DFT results

Calculations on the reaction AsH3(g) → AsH2* + H* (dissociative adsorption; AsH2 goes to the In atom and H to the P atom) at two top atoms that surface each other across a trough (bare In and bare P) on clean InP(110) (1.47 nm² cell) with rev-vdW-DF2//r²SCAN+rVV10 (remark: r2SCAN+rVV10 missed its lab check on barriers) yield an activation barrier (from the adsorbed state) of 0.27 eV, a transition-state energy (relative to the separated reactants) of -0.26 eV and a reverse barrier of 0.40 eV.
With HSE06 on r²SCAN geometries, we obtain for Si diffusion via vacancies in HfN (hafnium nitride) [Fm-3m, cubic] (substitutional on the N site, paired with V_N) (remark: not checked against measurements; a hybrid on so coarse a k-mesh is unreliable in a metal; activation energies built on it missed their lab check) a migration barrier (in all three dimensions) of 3.60 eV and a top of the highest hop in which the guest moves (above the lowest guest-vacancy pair) of 3.60 eV.
Calculations on a surface Zn atom (bonded to 4 O; 1.3 Å below the adsorbate-free surface's top heavy atom; one of 2 alike) beside reacted HF (split into F (on Zn) and H (on O)) on hydroxylated wurtzite ZnO(0001) with a bridging OH density of 5.6 × 10¹⁴ cm⁻² (adsorbed at a surface density of 0.92 × 10¹⁴ per cm²) with r²SCAN on r²SCAN+rVV10 geometries (remark: the slab has an unscreened polarization field; other products may be lower) yield a Bader charge of Zn (ground state) of 1.30 e, a Bader charge of Zn (with the core hole, counting its charge) of 1.86 e and a range of the initial-state Zn 2p3/2 shifts over the like atoms (highest less lowest) of 0.07 eV.
Calculations on an In atom (with a share of the trapped electrons; neighbours O at 2.06, 2.08 and 2.15 Å; nearest metal In at 2.77 Å; 2.06 Å from the defect) at an O vacancy holding one H (charge -1; as H on metal; the missing O was bonded to 2 In and 1 Zn; nearest metals In at 2.1 Å, In at 2.1 Å, Zn at 2.2 Å, Zn at 2.7 Å and Zn at 3.6 Å) in low-density a-InGaZnO4 (ρ = 4.75 g/cm³) with r²SCAN ΔSCF (remark: not checked against measurements; a learned potential made the glass; metals trap two of the electrons, and in HSE06 such forms are almost never as stable as charge +1; without the cell's charged background, about 0.2 eV higher per unit of positive charge) yield a core-level In 3d binding-energy shift (relative to its element's mean in the defect-free film) of -0.08 eV.
Calculations on the gas-phase EI fragmentation pathway BFCl + e⁻ → BF + Cl⁺ + 2e⁻ with CCSD(T)//ωB97X-D3(BJ) (remark: not checked against measurements) yield a thermochemical threshold energy at 0 K of 15.60 eV.
With r²SCAN+rVV10, we obtain for rutile TiO2 with 1 Mg for Ti and 1 O vacancy in 8 formula units (lowest arrangement found, (110) film at 0% biaxial strain, space group Cm) (remark: not checked against measurements; for one orientation of the dopants) a theoretical band gap of 2.58 eV.
Calculations on the gas-phase dissociative electron attachment e⁻ + Si(OH)2(OMe)2 → Si(OH)2(OMe)⁻ + OCH3 with CCSD(T)//ωB97X-D3(BJ) (remark: not checked against measurements) yield a thermochemical threshold energy at 0 K of 4.02 eV.
With DFT (LDA), we obtain for Pca2₁ Hf0.5Zr0.5O2 with 3.12% Al on cation sites and 1.56% F on anion sites (fully relaxed, one Zr16Hf15AlO63F SQS, uniform shift-across (SA) switching path through Pbcm, O passing through the cation planes) (remark: the same calculation in r2SCAN+rVV10 missed its lab check; real films switch at far lower fields) an intrinsic coercive field from the path's steepest slope (forward) of 14.0 MV/cm and an intrinsic coercive field from the path's steepest slope (backward) of 13.9 MV/cm.
Calculations on an O vacancy holding one H in amorphous In-Zn oxide (In:Zn = 1:5) (averaged over sites) with HISS + transition-state theory with r²SCAN prefactors (remark: a learned potential made the glass; not checked against measurements) yield a log10 of the lowest-barrier hop's rate per second (charge +1, H moves among the metals, at 100 °C) of -4.1, a log10 of the lowest-barrier hop's rate per second (charge +1, H moves among the metals, at 250 °C) of 0.9 and a log10 of the lowest-barrier hop's rate per second (charge +1, H moves among the metals, at 400 °C) of 3.6.
With PBEsol on HSE06 geometries, we obtain for interstitial H (charge -1; at the interface; nearest its centre are H at 0.0 Å, Si at 1.5 Å and O at 2.7 Å) in a stack of SiO2 on Si0.75Ge0.25(110) strained to Si (remark: atoms' shifts narrowly missed their lab check; one small model of the interface) an initial-state Si 2p binding-energy shift caused by the defect (one atom 3.7 Å from the defect's centre, the lower in value of 2 sorts there) of -0.26 eV, an initial-state Si 2p binding-energy shift caused by the defect (one atom 3.7 Å from the defect's centre, the higher in value of 2 sorts there) of -0.11 eV and an initial-state Si 2p binding-energy shift caused by the defect (one atom 3.9 Å from the defect's centre) of -0.14 eV.
Calculations on the gas-phase reaction SiCl(CH3)3 + Si(OH)(OSiH3)3 → Si(OH)(CH3)3 + SiCl(OSiH3)3 (second reactant: a molecular model of a lone silanol; surface modeled: silica) with transition-state theory with Eckart tunneling on PBE0-D3(BJ)//ωB97X-D3(BJ) (remark: not checked against measurements; a lower saddle may exist) yield a log10 of the rate constant in cm³ molecule⁻¹ s⁻¹ (100 °C, high-pressure limit) of -31.3, a log10 of the rate constant in cm³ molecule⁻¹ s⁻¹ (200 °C, high-pressure limit) of -28.3, a log10 of the rate constant in cm³ molecule⁻¹ s⁻¹ (300 °C, high-pressure limit) of -26.4 and a log10 of the rate constant in cm³ molecule⁻¹ s⁻¹ (400 °C, high-pressure limit) of -24.9.
With rev-vdW-DF2, we obtain for cyclo[CH2CHCHCHCHCHCHCH]* on Al-terminated θ-CuAl2(001) a net Bader charge on the adsorbate of -1.87 e, a work function change on adsorption (one adsorbate per 1.46 nm²) of -0.03 eV and a highest harmonic wavenumber of the adsorbate of 3031 cm-1.
With RPBE//rev-vdW-DF2, we obtain for CH2NH* on the Si-terminated hexagonal MoSi2(10-11) surface (remark: the same calculation in rev-vdW-DF2 missed its lab check) an adsorption energy (negative if bound) of -1.33 eV and a formation energy (against CH4(g), NH3(g) and H2(g)) of 1.13 eV.
Calculations on the etch step H2O2(g) → H2O (near the surface, with no covalent bond to it) + O (on its neighbour Si and the site's own Si), with the surface's Si-Si (the named bond) parted (the first reaction of H2O2 near the Si-Si back bond of (*Si)3SiF) on Si(111), with one H on each top Si atom (1.15 nm² cell) with r²SCAN+rVV10 (remark: this method missed its lab check on barriers; another bond may react more easily) yield an activation barrier (from the adsorbed state) of 0.70 eV, a transition-state energy (relative to the separated reactants) of 0.41 eV, a reverse barrier of 5.33 eV and an overall barrier (largest rise from any state to a later one) of 0.70 eV.
With DFT-r2SCAN, we obtain for Ir at an interstitial site (Ir(i)) in monoclinic hafnium oxide (spin state with total moment 1 μB for defect charge 0 and 0 μB for defect charge -1, metastable form of the defect at charge 0) (remark: one charge is never the lowest (negative U); the carrier changes its orbital on the way; the host also self-traps holes; such barriers missed their lab check, and real ones can be far lower) a Marcus capture barrier (hole capture at charge -1) of 0.60 eV.
Calculations on the ligand-exchange pathway from RhCl(CO)2 + AlH3 to RhH(CO)2 + AlH2Cl in the gas phase with transition-state theory with Eckart tunneling on PW6B95-D3(BJ)//ωB97X-D3(BJ) (remark: not checked against measurements; in ωB97M-V at 300 °C it's limited by collisions, so only an upper bound; overstated, as the saddle lies below the reactants; the pair may be trapped as a complex) yield a log10 of the rate constant in cm³ molecule⁻¹ s⁻¹ (100 °C, high-pressure limit) of -9.4, a log10 of the rate constant in cm³ molecule⁻¹ s⁻¹ (200 °C, high-pressure limit) of -9.3, a log10 of the rate constant in cm³ molecule⁻¹ s⁻¹ (300 °C, high-pressure limit) of -9.3 and a log10 of the rate constant in cm³ molecule⁻¹ s⁻¹ (400 °C, high-pressure limit) of -9.2.
Calculations on the reaction Ru(C2H4)Cp(CO)2* → RuCp(CO)2* + C2H4* on Ru(10-11) with rev-vdW-DF2 (remark: this method puts whole depositions too far uphill; a ligand is bound by another atom than usual) yield a reaction energy (each species adsorbed separately) of -0.04 eV.
Calculations on a single Ir adatom on Rh(100) with transition-state theory on r²SCAN+rVV10 (remark: this method missed its lab check on barriers; the program warned about an electronic state; functionals disagree on its spin) yield a rate per path of hopping in the easiest direction (25 °C) of 1.8e-08 s⁻¹, a rate per path of hopping in the easiest direction (100 °C) of 0.00020 s⁻¹, a rate per path of hopping in the easiest direction (250 °C) of 7.8 s⁻¹ and a rate per path of hopping in the easiest direction (400 °C) of 2800 s⁻¹.
Calculations on polar orthorhombic (Pca21) Hf0.5Zr0.5O2 with La on 3.12% of the cation sites and Ta on 3.12% of the cation sites (σ = 0, Hf15Zr15LaTaO64 SQS (one configuration), monodomain, direction 1 = longest axis, direction 3 = +P defined from the fluorite structure) with r²SCAN+rVV10 (remark: not checked against measurements) yield a piezoelectric constant d33 of -2.7 pm/V, a piezoelectric constant d31 of -3.4 pm/V, a piezoelectric constant d32 of -2.1 pm/V, a piezoelectric constant d15 of -2.9 pm/V, a piezoelectric constant d24 of 7.8 pm/V and a piezoelectric constant d33,f of a clamped film (along c) of -4.46 pm/V.
With RPBE//rev-vdW-DF2, we obtain for the reaction MoCp(NH)* + H* → Mo(NH)* + CpH* on Mo/N-terminated β-Mo2N(001) (remark: the saddle is only one stage's, and another may be higher; the barrier may be too low, as DFT didn't follow the whole path; DFT didn't follow the whole path; the saddle is mainly another motion than the bond's breaking) an activation barrier from the separately adsorbed reactants of 2.71 eV.
Calculations on Rh2Si (rhodium silicide) [Pnma, orthorhombic] with optB88-vdW//rev-vdW-DF2 (remark: not checked against measurements) yield a harmonic free energy of formation at 200 °C of -0.643 eV/atom, a harmonic free energy of formation at 300 °C of -0.645 eV/atom and a harmonic free energy of formation at 400 °C of -0.646 eV/atom.
With B3LYP-D4/C-PCM with 12 explicit outer waters, we obtain for [PbF2(H2O)]⁰(aq) (S = 0 state in trigonal-pyramidal geometry) a mean bond length from Pb to F of 2.257 Å, a mean bond length from Pb to water of 2.402 Å, a number of hydrogen bonds donated to the outer waters of 2 and a number of hydrogen bonds accepted from the outer waters of 3.
With DD-r²SCAN, we obtain for Mo at an interstitial site (Mo(i)) in 4H-silicon carbide [P6_3mc, hexagonal] (total spin moment of 1 μB in the +1 charge state and 0 μB in the 0 charge state) (remark: from an extrapolated curve; such barriers missed their lab check, and real ones can be far lower) a classical capture barrier from the configuration-coordinate curves (hole capture at charge 0) of 1.79 eV.
Calculations on interstitial H in BN [F-43m] (charge -1) with DFT-PBEsol yield a distance from H to N (the 4th to 6th nearest N) of 1.87 Å and a stretching force constant between H and N (the 4th to 6th nearest N) of 5.9 eV/Å².